{"compound": "ZrGeO4", "space_group": "P4/nbm", "system": "(001) plane strained biaxially by +1%", "method": "AK13", "electron effective mass [m₀]": 1.51}
{"compound": "Mg2BiPO6", "space_group": "Cmcm", "method": "HSE", "electron effective mass [m₀]": 0.82}